Simulation summary

r²SCAN+rVV10 predicts that the reaction O-H* + TaCl5 → O-TaCl4* + HCl (first ligand exchange) on OH-covered a-HfO$_{2}$ with 6.7 OH nm⁻² (1.19 nm² cell) (remark: this method missed its lab check on barriers; a higher saddle may lie on the way; one patch of a glass that a learned potential made; the saddle covers only a later part of the step; the saddle covers only part of the step; the saddle may be that of another motion) has a reverse barrier (from the adsorbed products) of 0.84 eV.
binary-encounter-Bethe (BEB) theory on G0W0 levels//ωB97X-D3(BJ) gives gaseous ZrF (name: zirconium monofluoride) (remark: not checked against measurements; a ground state's spin is unsure) an electron-impact ionization rate coefficient (Maxwellian electrons, kT = 2 eV) of 2e-15 m³/s, an electron-impact ionization rate coefficient (Maxwellian electrons, kT = 3 eV) of 8.1e-15 m³/s, an electron-impact ionization rate coefficient (Maxwellian electrons, kT = 5 eV) of 2.9e-14 m³/s and an electron-impact ionization rate coefficient (Maxwellian electrons, kT = 10 eV) of 8.8e-14 m³/s.
HSE06 on r²SCAN geometries gives Na_i at the undissociated 60° dislocation core in cubic Si (space group No. 227) (Burgers vector 1/2⟨110⟩, line along ⟨110⟩, glide plane (111), core structure: glide set, with a 5/7 ring and its core atoms paired along the line, one defect per 15.4 Å of line) (remark: the same calculation in r2SCAN missed its lab check) a binding energy to the dislocation (positive if they attract, Fermi level 0.23 eV above the valence band) of 1.92 eV and a binding energy to the dislocation (positive if they attract, Fermi level 0.73 eV above the valence band) of 1.92 eV.
PBEsol predicts that a nearest-neighbor Va$_\text{S}$–H$_\text{i}$ pair in 2H-MoS$_{2}$ (2H polytype, at the measured lattice, charge +1, C3v symmetry, local vibrational mode: the 2nd highest of 2, 2-fold degenerate) has a harmonic wavenumber of 786 cm-1.
transition-state theory on PBEsol gives a single Au adatom at an A step (with a square microfacet) of Rh(111) (remark: the same calculation in r2SCAN+rVV10 missed its lab check on barriers) a rate per path of hopping along the step's foot (25 °C) of 83000 s⁻¹, a rate per path of hopping along the step's foot (100 °C) of 2.7e+06 s⁻¹, a rate per path of hopping along the step's foot (250 °C) of 1.4e+08 s⁻¹ and a rate per path of hopping along the step's foot (400 °C) of 1.2e+09 s⁻¹.
ωB97X-D3(BJ) predicts that the gas-phase ligand exchange Rh(EtCp)(CO)2 + AlH3 → RhH(CO)2 + AlH2(EtCp) has a reaction entropy at 298 K and 1 bar of 48.5 J/(mol K) and a zero-point contribution to the reaction enthalpy of 2.4 kJ/mol.
RPBE ΔSCF on r²SCAN+rVV10 geometries predicts that an N atom (bonded to C and W, and to Ta of the surface) of intact adsorbed W(NtBu)2(NMe2)2 on bare cubic TaN(100), distorted (coverage 0.65 per nm²) (remark: its lab check passed, but had no case like this; the thin slab distorts; the surface is metastable, as it has a lower form; the slab is probably too thin, so it may be 0.4 eV off; at best metastable, as a reacted form is lower; a bond of the surface opens) has a core-level N 1s binding energy (from the Fermi level, calibrated to one measured line) of 397.65 eV and a core-level N 1s binding-energy shift (relative to the substrate's own line) of -0.80 eV.
LAK on r²SCAN geometries gives GaAs (space group F-43m) doped with 3.4×10²⁰ cm⁻³ Sn occupying 1.56% of the As sublattice (periodic array of neutral dopants, at the undoped r2SCAN lattice, no spin-orbit coupling) (remark: not checked against measurements; its carriers are neither clearly free nor bound) a band velocity relative to the undoped band's (corrected for the array's band folding, valence band, at the level that one hole per dopant would reach) of 0.84, a spectral weight kept by the unfolded band (valence band, at the level that one hole per dopant would reach) of 56 %, a share of the band on Sn (valence band, at the level that one hole per dopant would reach) of 16 % and a share of the band on the replaced atom before doping (valence band, at the level that one hole per dopant would reach) of 1.1 %.
transition-state theory on r²SCAN+rVV10 gives one CH4 molecule in a-GeS$_{2}$ (at one cell's bottleneck, centred 2.38 Å from the nearest atom of the undisturbed glass, closest contact H to S 2.37 Å) (remark: not checked against measurements; a learned potential made the glass; the top is approximate, as no saddle converged; uncertain by an order of magnitude or more; a real film may be far more permeable) a log10 of the permeability in mol/(m s Pa) (that cell's, dilute gas, 25 °C) of -30.7, a log10 of the permeability in mol/(m s Pa) (that cell's, dilute gas, 200 °C) of -24.9 and a log10 of the permeability in mol/(m s Pa) (that cell's, dilute gas, 400 °C) of -21.8.
rev-vdW-DF2 gives MoOCl$_{3}$(ads) → MoCl$_{3}$(ads) + O(ads) on Mo(110) at a NH precoverage of 10.7 nm⁻² (1.12 nm² cell) (remark: this method missed its lab check on clean surfaces' barriers; the layer rearranges into a higher form than its reference, and a lower one may exist; further bonds break past the saddle) an energy of the transition state relative to the gas-phase reactant of -1.67 eV and an energy of the transition state less that on the clean surface, both relative to the gas of 3.13 eV.
HSE06 gives Hf on Ga's site in luzonite Ga3AlAs4 (space group P-43m) (an ordered alloy, with the pure elements as reservoirs) (remark: a hybrid suits this metal reservoir poorly; not checked against measurements) a formation energy with Fermi level in mid gap of 0.71 eV, a most stable charge with Fermi level in mid gap of 1 e, a formation energy with Fermi level at valence band top (charge +1) of -0.12 eV and a formation energy with Fermi level at valence band top (charge 0) of 1.23 eV.
TASK predicts that an F-decorated O vacancy near the SiO$_{2}$/Si(001) interface in model 3 (5.6 Å into the amorphous SiO2 from interface 1) (remark: one site in one model; shallow levels aren't counted) has a stable charge across the gap of Si of 1 e.
HSE06 predicts that a Fe$_\text{i}$ center in tetragonal ZrO$_{2}$ (remark: a lower state may be missing; a further charge may be stable; this method missed its lab check) has a lowest stable charge of -2 e.
TASK predicts that N_O near the SiO$_{2}$/GaN polar-face interfaces (0.7 Å into the amorphous SiO2 from interface 1, the Ga face, (0001), of GaN against SiO2, at a site bonded to 2 Ga + 1 Si) (remark: one site in one model; one charge is only metastable; the same calculation in HSE06 missed its lab check) has a transition level above valence band of GaN (+1/0) of -0.06 eV.
RPBE + harmonic transition-state theory on rescaled r²SCAN geometries and vibrations gives interstitial hydrogen diffusion in hexagonal Ta$_{5}$N$_{6}$ (space group No. 193) (no tunneling, in the fastest direction, along [001], under 1 bar of H2, as if the solution stayed dilute and no compound formed) (remark: not checked against measurements; the real crystal is probably full of vacancies, unlike this ideal one) a log10 of the permeability in atoms/(m s) (100 °C) of -13.0, a log10 of the permeability in atoms/(m s) (400 °C) of 1.4 and a log10 of the permeability in atoms/(m s) (800 °C) of 8.1.
r²SCAN + Kubo-Greenwood on PBEsol geometries predicts that Si lattice sites left vacant at random in orthorhombic TiSi (space group No. 62) (3.1 per 100 lattice sites, or 6% of the Si sites, begun with parallel moments, atoms at rest, averaged over directions, two spin channels in parallel) (remark: spin mixing could raise it; may be somewhat high, as the method gives the perfect crystal a resistivity too; the host has few or slow carriers, so it may be off severalfold; this functional tends to overestimate metals' moments; relaxed without spin) has a residual resistivity of 134 μΩ cm and a residual resistivity per defect concentration of 43 μΩ cm per % of sites.
r²SCAN with semicore states gives a Zn atom (bonded to 4 O at 1.91 to 2.00 Å) in amorphous In-Zn oxide (In:Zn = 1:2) (defect-free, quenched sample 7) (remark: such values missed their lab check; a learned potential made the glass) a quadrupole coupling C_Q of ⁶⁷Zn of 21.6 MHz.
rev-vdW-DF2 gives the reaction HCOOH* → HCOO* + H* on Ru(0001) precovered with 1.3 chd per nm² (1.59 nm² cell, chd: 1,3-cyclohexadiene) (remark: not checked against measurements; the search may have missed a lower arrangement of the layer) a reaction energy (each species adsorbed separately) of -1.20 eV.
ωB97M-V/SMD//B3LYP-D4 predicts that the aqueous oxidation of the Ge-H bond of Ge(SiH3)2(OH)-H (a cluster model of SiGe) by HO2⁻ (3 further explicit waters, etchant at 1 mol/L, one-step oxidation) (remark: this method missed its lab check; probably too high, as this functional overestimates saddles with a long O-O bond; ωB97M-V's barriers for Ge and SiGe are far above those from measured etch rates) has a Gibbs energy barrier at 25 °C (largest rise from the reactants or any minimum reached first) of 112.9 kJ/mol, a log10 of the Eyring rate per bond in s⁻¹ (25 °C, 1 mol/L of etchant) of -7.0 and a log10 of the second-order Eyring rate constant per bond in L mol⁻¹ s⁻¹ (25 °C, dilute limit) of -7.0.
HISS gives a Ga$_\text{Ti}$ center in rutile TiO$_{2}$ (space group No. 136) (net spin 1 μB at charge 0 and 0 μB at charge -1) (remark: depends on the cell's size) a mass-weighted displacement ΔQ between the charge states (0/-1) of 3.23 amu^½ Å and a largest displacement of an atom between the charge states (0/-1) of 0.28 Å.
r²SCAN ΔSCF on r²SCAN+rVV10 geometries predicts that a C atom (bonded to H and 2 C, and to Ga of the surface; one of 2 alike) of intact adsorbed MgCp2 on clean GaN(10$\bar{1}$0) (coverage 1.01 per nm²) (remark: not checked against measurements; partly dissociated, with a bond stretched by over 18%) has a core-level C 1s binding-energy shift (relative to C bonded to H, 2 C and Mg in gaseous MgCp2) of -0.63 eV, an initial-state part of the C 1s shift (relative to C bonded to H, 2 C and Mg in gaseous MgCp2) of 0.96 eV and a final-state (screening) part of the C 1s shift (relative to C bonded to H, 2 C and Mg in gaseous MgCp2) of -1.59 eV.
G0W0@ωB97X-D3(BJ)//ωB97X-D3(BJ) gives gaseous AlF3(py) (name: trifluoro(pyridine)aluminium) a binding energy of occupied level 1 (counted from the highest, with levels of like energy grouped) of 11.1 eV.
r2SCAN gives interstitial-type O defect near the boundary of non-crystalline HfO$_{2}$ on non-crystalline Al$_{2}$O$_{3}$ (0.9 Å into the amorphous Al2O3 from interface 2, bonded to 2 O at charge +2, bonded to 2 Al + 2 Hf at charge -2) (remark: one site in one model; includes a wider rearrangement of the stack; the defect moves or rebonds away from this site; not converged with the cell's size; its depth differs with its charge; the same calculation in HSE06 missed its lab check) an effective correlation energy U (charge 0) of 1.10 eV.
HSE06-D3(BJ)//r²SCAN+rVV10 predicts that the reaction O-GeH3* + NH3 → O-GeH2(NH2)* + H2 (co-reactant's ligand exchange; following O-H* + Ge2H6 → O-GeH3* + GeH4; the grafted Ge is bonded to one O of the surface; GeH3 = germyl) on α-cristobalite SiO2(101) with 4.9 single silanols per nm² (1.63 nm² cell) (remark: r2SCAN+rVV10 missed its lab check on barriers) has an activation barrier (from the adsorbed state) of 1.79 eV, a transition-state energy (relative to the separated reactants) of 1.08 eV and a reverse barrier (from the adsorbed products) of 1.46 eV.
r²SCAN on r²SCAN+rVV10 geometries gives 2H-WS$_{2}$:N (P63/mmc, [N] = 3.7×10²⁰ cm⁻³, 1% of S sites) (bulk layered crystal, periodic array of neutral dopants, at the undoped r2SCAN+rVV10 lattice, no spin-orbit coupling) (remark: not checked against measurements) a Fermi level below the valence band edge (undoped host with as many holes in jellium) of 0.268 eV.
r2SCAN predicts that La-doped antipolar o-ZrO$_{2}$ (Pbca), La on 6.25% of cation sites, 1.56% compensating and 3.12% uncompensated V_O as fractions of O sites (stress-free, one quasi-random Zr30La2O61 cell) (remark: not checked against measurements) has a shortest edge of the pseudocubic cell of 5.063 Å, a middle edge of the pseudocubic cell of 5.130 Å and a longest edge of the pseudocubic cell of 5.295 Å.
r2SCAN predicts that an O atom (bonded to 2 Ga and 1 Zn; 1.47 Å from the defect) at an O vacancy (charge +2; the missing O was bonded to 3 Ga; nearest metals Ga at 1.8 Å, Ga at 2.2 Å, Ga at 2.5 Å, Zn at 2.9 Å and Zn at 3.8 Å) in amorphous Ga-Zn oxide (Ga:Zn = 1:1) (remark: not checked against measurements; a learned potential made the glass; includes a lasting rearrangement of the glass; without the cell's charged background, about 0.2 eV higher per unit of positive charge; with the core hole its sign may differ) has an initial-state O 1s binding-energy shift (relative to its element's mean in the defect-free film) of -0.20 eV and an initial-state O 1s binding-energy shift (relative to the same atom without the defect) of 0.32 eV.
ωB97M-V/SMD//B3LYP-D4 gives GeH(GeH$_{3}$)$_{2}$-GeH$_{3}$ + HF + H$_{3}$O⁺ in water, Ge-Ge bond cleavage (cluster model of germanium) (3 further explicit waters, etchant at 1 mol/L, its parts already together, dissociative path) (remark: this method missed its lab check; the change with temperature is unreliable; ωB97M-V's barriers for Ge and SiGe are far above those from measured etch rates) a Gibbs energy barrier at 80 °C (largest rise from the reactants or any minimum reached first) of 182.7 kJ/mol and a log10 of the Eyring rate per bond in s⁻¹ (80 °C, 1 mol/L of preassociated etchant) of -14.1.
r²SCAN+rVV10 gives the etch step *Y + *OH + HCl(g) + H2O(g) → *Y-Cl + H2O(g) + H2O(g) (HCl turning OH into H2O, with H2O as the proton's relay) on hydroxylated bixbyite Y2O3(111), with 3.1 bridging OH per nm² (1.94 nm² cell) (remark: not checked against measurements; a barrierless path may exist; a lower path may exist; the barrier may be largely the molecule's release from another site) an activation barrier (from the adsorbed state) of 0.07 eV, a transition-state energy (relative to the separated reactants) of -1.02 eV, a reverse barrier (from the adsorbed products) of 1.80 eV and an overall barrier (largest rise from any state to a later one, desorption included) of 1.72 eV.
r²SCAN+rVV10 gives P42/nmc tetragonal ZrO$_{2}$ containing 6.25% magnesium and 6.25% tungsten on the metal sites (stress-free, one quasi-random Zr28Mg2W2O64 cell) (remark: not checked against measurements; the tetragonal cell is distorted, and is tetragonal only on average) a mean optical permittivity of 5.03.
PBEsol ΔSCF on r²SCAN+rVV10 geometries gives a surface Al atom (bonded to H and 3 N; level with the adsorbate-free surface's top heavy atom) beside intact adsorbed SiHCl3 on clean AlN(10$\bar{1}$0) (coverage 1.08 per nm²) (remark: its lab check passed, but had no case like this; partly dissociated, with a bond stretched by over 18%; at best metastable, as a reacted form is lower) a core-level Al 2p3/2 binding-energy shift (relative to the substrate's own line) of 1.10 eV.
r2SCAN gives vacancy-assisted cobalt migration in cubic Al$_{2}$Pt (space group No. 225) (on Al's site, paired with a vacancy of Al) a Bader charge of Co (in the lowest state) of -0.44 e, a magnetic moment of Co (in the lowest state) of 1.30 μB, a relaxation volume (in the lowest state) of -13.2 Å³, a shortest Co-Al distance (in the lowest state) of 2.52 Å and a shortest Co-Pt distance (in the lowest state) of 2.90 Å.